Task: estimate the GGA-PBE result for LuScFe4O8 in C2/m (remark: not the ground state).
Answer: calculated band-gap energy 0.00 eV